Computed values

V3TaNb2C6 in P-6 was studied in revTPSS (remark: doubtful: it includes the strain energy of another functional's geometry), where its excess enthalpy over a mechanical mixture of P-6 VTaC2 and P-6 VNbC2 equals 5.999 meV atom⁻¹.